Simulation summary

We ran r2SCAN on r2SCAN+rVV10 geometries on a Cl atom (bonded to Si of the surface) of the adsorbed product of the step SiCl3* → SiCl2* + Cl* (earlier: Si2Cl6 dissociates at its bond to SiCl3; SiCl3 = trichlorosilyl) on bare (0001) β-Si3N4 (coverage 0.67 per nm²) (remark: the surface is metastable, as it has a lower form; the product may have lower forms) and found that its initial-state Bader charge of Cl (no core hole) is -0.77 e, its final-state partial charge on Cl from Bader analysis, including the charge of the core hole is 0.00 e and its screening electrons gained by the adsorbate with the core hole (Bader count, which overstates charge transfer) is 0.16.

We ran r2SCAN on r2SCAN+rVV10 geometries on a Cl atom (in ClCrO2; bonded to Cr) of the adsorbed product of the step O-H* + CrO2Cl2 → O-CrO2Cl* + HCl on α-cristobalite SiO2(101) with 4.9 single silanols per nm² (coverage 0.61 per nm²) (remark: the product may have lower forms; less sure, as electrons probably drifted into a level that the hole pulls down) and found that its final-state partial charge on Cl from Bader analysis, including the charge of the core hole is 0.18 e and its screening electrons gained by the adsorbate with the core hole (Bader count, which overstates charge transfer) is 0.25.

We ran r2SCAN on migration of the chlorine interstitial in NW (Pm-3m) (at rest Cl takes a site of N and pushes that atom out, at the highest saddle for diffusion in three dimensions, Cl next to 3 N and 2 W) and found that its Bader charge on Cl is -0.27 e and its Bader atomic volume of chlorine is 11.6 Å3.

We ran r2SCAN on r2SCAN+rVV10 geometries on a Cl atom (in ClF, which has no bond to the surface; bonded to F) of reacted ClF3 (split into ClF (with no bond to the surface), CH3F (with CH3 from the slab, with no bond to the surface) and F (on Si)) on CH3/Si(111) (1 ML, atop) (coverage 0.87 per nm²) (remark: other products may be lower; less sure, as electrons probably drifted into a level that the hole pulls down; a charge-transfer final state, so the main line may lie higher) and found that its final-state partial charge on Cl from Bader analysis, including the charge of the core hole is 0.51 e and its screening electrons gained by the adsorbate with the core hole (Bader count, which overstates charge transfer) is 0.77.

When a Cl atom (bonded to Ta, and to Zr of the surface) of intact adsorbed TaCl5 on hydroxylated monoclinic ZrO2(-111) surface (4.5 bridging OH/nm²) (coverage 0.75 per nm²) is calculated with r2SCAN on r2SCAN+rVV10 geometries (remark: a bond of the surface opens), the initial-state Bader charge of Cl (no core hole) is -0.66 e, the final-state partial charge on Cl from Bader analysis, including the charge of the core hole is 0.02 e and the screening electrons gained by the adsorbate with the core hole (Bader count, which overstates charge transfer) is 0.16.

We ran r2SCAN on r2SCAN+rVV10 geometries on a Cl atom (in ClF, which has no bond to the surface; bonded to F) of reacted ClF3 (split into ClF (with no bond to the surface) and 2 × F (on Si)) on 4H-SiC(0001) surface with each topmost Si atom capped by one H atom (coverage 1.02 per nm²) (remark: other products may be lower) and found that its initial-state Bader charge of Cl (no core hole) is 0.27 e.

We ran r2SCAN on r2SCAN+rVV10 geometries on a Cl atom (bonded to 3 Zn of the surface) of reacted SiCl4 (split into Cl3Si (on S and Zn) and Cl (on Zn)) on bare zinc-blende ZnS(110) (coverage 0.82 per nm²) (remark: other products may be lower) and found that its initial-state Bader charge of Cl (no core hole) is -0.64 e, its final-state partial charge on Cl from Bader analysis, including the charge of the core hole is 0.00 e and its screening electrons gained by the adsorbate with the core hole (Bader count, which overstates charge transfer) is 0.27.

We ran r2SCAN on r2SCAN+rVV10 geometries on a Cl atom (in Cl3Si; bonded to Si, and to Cu of the surface; one of 2 alike) of reacted SiCl4 (split into Cl3Si (on Cu) and Cl (on Cu)) on bare Cu(100) (coverage 0.99 per nm²) (remark: other products may be lower) and found that its initial-state Bader charge of Cl (no core hole) is -0.72 e, its final-state partial charge on Cl from Bader analysis, including the charge of the core hole is -0.08 e and its screening electrons gained by the adsorbate with the core hole (Bader count, which overstates charge transfer) is 0.60.

When a Cl atom (bonded to Ti, and to Ga of the surface; one of 4 alike) of intact adsorbed TiCl4 on bare GaN(10-10) (coverage 1.01 per nm²) is calculated with r2SCAN on r2SCAN+rVV10 geometries (remark: partly dissociated, with a bond stretched by over 18%), the initial-state Bader charge of Cl (no core hole) is -0.62 e, the final-state partial charge on Cl from Bader analysis, including the charge of the core hole is 0.03 e, the screening electrons gained by the adsorbate with the core hole (Bader count, which overstates charge transfer) is 0.30 and the spread of the Cl 2p3/2 initial-state shifts across like atoms (highest minus lowest) is 0.21 eV.

When a Cl atom (in Cl3Si; bonded to Si; one of 2 alike) of reacted SiCl4 (split into Cl3Si (on Hf and O) and Cl (on Hf)) on pristine (001) facet of m-HfO2 (coverage 0.95 per nm²) is calculated with r2SCAN on r2SCAN+rVV10 geometries (remark: the surface is metastable, as it has a lower form; includes a rearrangement of the slab; other products may be lower), the initial-state Bader charge of Cl (no core hole) is -0.72 e, the final-state partial charge on Cl from Bader analysis, including the charge of the core hole is 0.06 e, the screening electrons gained by the adsorbate with the core hole (Bader count, which overstates charge transfer) is 0.15 and the spread of the Cl 2p3/2 initial-state shifts across like atoms (highest minus lowest) is 0.07 eV.